According to HSE, the C–C complex (CN–CN) in w-AlN (charge -1, spin 1/2, about Cs symmetry, nucleus: Al with 3 N at 1.90 to 1.91 Å and 1 C at 1.91 Å, 3.63 Å from the atom with the most spin, mean of 2 alike) has a ²⁷Al nuclear quadrupole coupling constant (NQCC) of -8.02 MHz, an asymmetry parameter η of 0.14, a local spin population from Voronoi analysis of 0.002 electrons, a Ns↑ − Ns↓ in the atom's PAW sphere of -0.002 electrons, a spin-up minus spin-down p occupation in the atom's PAW sphere of -0.002 electrons and a d-orbital spin population in the atom's PAW sphere of 0.002 electrons.

According to HSE, the vacancy–Mg complex (VAl–MgAl) in theta-Al2O3 in C2/m, monoclinic (charge -1, spin 3/2, on the Al site with 4 O at a mean 1.77 Å and the Al site with 6 O at a mean 1.93 Å, about Cs symmetry, nucleus: Al with 6 O at 1.80 to 1.99 Å, part of the defect, 6.25 Å from the atom with the most spin) (remark: the ground state is unsure) has a ²⁷Al nuclear quadrupole coupling constant (NQCC) of -7.24 MHz, an asymmetry parameter η of 0.45, a local spin population from Voronoi analysis of -0.003 electrons, a Ns↑ − Ns↓ in the atom's PAW sphere of -0.002 electrons and a spin-up minus spin-down p occupation in the atom's PAW sphere of -0.003 electrons.